We ran HSE06-D3(BJ)//r2SCAN+rVV10 with a ωB97M-V cluster correction on the etch step (*NH)2(*O)SiF + HCl(g) → (*NH)2SiClF + *OH (HCl breaking the Si-O back bond; NH in place of two of the site's O neighbours) on hydroxylated (101) face of α-cristobalite (SiO₂) bearing 4.9 Q³ silanols per nm² (1.63 nm² cell) (remark: r2SCAN+rVV10 missed its lab check on barriers) and found that its activation barrier (from the adsorbed state) is 2.02 eV, its transition-state energy (relative to the separated reactants) is 1.54 eV and its reverse barrier is 1.09 eV.
We ran r2SCAN+rVV10 on the etch step Cl(g) → Cl (on the site's own Si), with the surface's Si-Si (the named bond) parted (the first reaction of Cl• near the Si-Si back bond of (*Si)2SiCl2; once the site has reacted with 1 HCl) on Si(111) with a full layer of H, one on each top Si atom (1.15 nm² cell) (remark: this method missed its lab check on barriers; a barrierless path may exist; a structure isn't fully relaxed; another bond may react more easily; its electronic state is in doubt; semilocal DFT tends to lower or remove radicals' barriers; the etchant has already bound at the start; the path was followed in a higher electronic state; the saddle may be that of another motion) and found that its activation barrier (from the start of the path) is 0.27 eV.